Crystal & Symmetry & Case & Theory & Remark & Result \\
\hline
TiNbGa6 & P4/mmm & - & GGA-PBEsol & - & N(E) within ~0.4 eV of E$_{F}$ 0.259 states/eV per atom \\
hafnium zirconium nitride (Hf$_{3}$ZrN$_{3}$) & R3m, rhombohedral & (11$\bar{2}$0) facet, 8.0 Å slab & r²SCAN & - & workfunction 3.5 eV \\
titanium nickel germanide (Ti$_{4}$NiGe$_{3}$) & I4/mcm, tetragonal & - & GGA-PBEsol & - & V/N 15 Å^3/atom \\
Rh2Au3Zn4 & P-3m1 & (11-20) surface, 8.6 Å film & HSE & - & N(E) within ~0.2 eV of E$_{F}$ 0.254 states/eV per atom \\
ordered Sr$_{0.75}$Ca$_{0.25}$O & Pm$\bar{3}$m, cubic & $\mathrm{N_{O}}$ defect (next to 6 Sr), site fraction 1/16 & N12 & doubtful: it includes the strain energy of another functional's geometry & substitutional energy 5.9 eV \\
Nb12Se3S & Fm-3 & - & r²SCAN & - & mass density 8.559 g/cm³; average nearest-neighbor distance ⟨d$_{NN}$⟩ 2.631 Å; cell parameter a 10.24 Å; mean bond length at the S site for 12-fold coordination 2.844 Å; mean bond length at the Se site for 12-fold coordination 2.868 Å \\
potassium ruthenium bromide (K$_{2}$RuBr$_{6}$) & C2/m, monoclinic & - & PBEsol+DMFT & - & largest lasting magnetic moment of any d shell in the paramagnetic regime 1.768 μ_B; max. instantaneous d moment 2.157 μ_B \\
Co2Cu2Al & I4/mmm & (001) surface, 14.2 Å film & HSE & doubtful: it includes the strain energy of another functional's geometry & surface formation energy 0.5 J m-2 \\